Calculated properties

an O vacancy in amorphous InGaZnO4 (cooled at 270 K/ps) (mean over sites) was studied in DD-PBE0 + transition-state theory with r2SCAN prefactors (remark: a learned potential made the glass; not checked against measurements), where its log₁₀ Γv (Γv in s⁻¹), minimum-barrier vacancy hop, charge +2, T = 100 °C equals 3.2, its log₁₀ Γv (Γv in s⁻¹), minimum-barrier vacancy hop, charge +2, T = 250 °C equals 6.0 and its log₁₀ Γv (Γv in s⁻¹), minimum-barrier vacancy hop, charge +2, T = 400 °C equals 7.5. O-site vacancy in amorphous quaternary In–Ga–Zn–O, In:Ga:Zn = 3:1:2 (site average) was studied in DD-PBE0 + transition-state theory with r2SCAN prefactors (remark: a learned potential made the glass; not checked against measurements; only 12 of 28 sites gave a value; in r2SCAN it would probably ionise first at most sites; a larger cell would probably lower r2SCAN's barrier at most sites), where its log₁₀ Γv (Γv in s⁻¹), minimum-barrier vacancy hop, charge 0, T = 100 °C equals -11.3, its log₁₀ Γv (Γv in s⁻¹), minimum-barrier vacancy hop, charge 0, T = 250 °C equals -4.1 and its log₁₀ Γv (Γv in s⁻¹), minimum-barrier vacancy hop, charge 0, T = 400 °C equals -0.1. interstitial H in amorphous Ga-Zn oxide (Ga:Zn = 2:1) (mean over sites) was studied in HSE06 + transition-state theory with r2SCAN prefactors (remark: a learned potential made the glass; not checked against measurements; in r2SCAN it would probably ionise first at some sites), where its log₁₀ Γ (Γ in s⁻¹), minimum-barrier H hop between metal sites, charge -1, T = 100 °C equals 1.7, its log₁₀ Γ (Γ in s⁻¹), minimum-barrier H hop between metal sites, charge -1, T = 250 °C equals 4.9 and its log₁₀ Γ (Γ in s⁻¹), minimum-barrier H hop between metal sites, charge -1, T = 400 °C equals 6.7. H_i in a-In₂O₃ (site average) was studied in HSE06 (relaxed in HSE06) + transition-state theory with r2SCAN prefactors (remark: a learned potential made the glass; not checked against measurements; in r2SCAN it would probably ionise first at most sites; a larger cell would probably lower r2SCAN's barrier at some sites), where its log₁₀ Γ (Γ in s⁻¹), minimum-barrier H hop between metal sites, charge -1, T = 100 °C equals 2.8, its log₁₀ Γ (Γ in s⁻¹), minimum-barrier H hop between metal sites, charge -1, T = 250 °C equals 5.8 and its log₁₀ Γ (Γ in s⁻¹), minimum-barrier H hop between metal sites, charge -1, T = 400 °C equals 7.4. Within r2SCAN + transition-state theory, interstitial molecular H₂ in amorphous indium zinc oxide (In:Zn = 5:1) (averaged over sites lining the voids) (remark: a learned potential made the glass; not checked against measurements) is found to have a decimal logarithm of the per-second rate of the lowest-barrier step from H₂ to a metal-bonded H plus a hydroxyl group at 100 °C, charge 0 of 4.2, a decimal logarithm of the per-second rate of the lowest-barrier step from H₂ to a metal-bonded H plus a hydroxyl group at 250 °C, charge 0 of 6.6 and a decimal logarithm of the per-second rate of the lowest-barrier step from H₂ to a metal-bonded H plus a hydroxyl group at 400 °C, charge 0 of 7.9. Within HISS + transition-state theory with r2SCAN prefactors, an O vacancy occupied by two H in amorphous In-Zn oxide with In:Zn = 1:3 (site average) (remark: a learned potential made the glass; not checked against measurements; in r2SCAN it would probably ionise first at some sites; a larger cell would probably lower r2SCAN's barrier at most sites) is found to have a log10 hop frequency per second over the lowest barrier taking two H bonded to metals to H₂, charge 0, 100 °C of -5.1, a log10 hop frequency per second over the lowest barrier taking two H bonded to metals to H₂, charge 0, 250 °C of 0.1 and a log10 hop frequency per second over the lowest barrier taking two H bonded to metals to H₂, charge 0, 400 °C of 3.1. interstitial H in amorphous In-Ga-Zn oxide (In:Ga:Zn = 5:1:6) (mean over sites) was studied in HSE06 + transition-state theory with r2SCAN prefactors (remark: a learned potential made the glass; not checked against measurements; in r2SCAN it would probably ionise first at some sites), where its log₁₀ Γ (Γ in s⁻¹), minimum-barrier H hop between metal sites, charge -1, T = 100 °C equals 2.5, its log₁₀ Γ (Γ in s⁻¹), minimum-barrier H hop between metal sites, charge -1, T = 250 °C equals 5.6 and its log₁₀ Γ (Γ in s⁻¹), minimum-barrier H hop between metal sites, charge -1, T = 400 °C equals 7.2.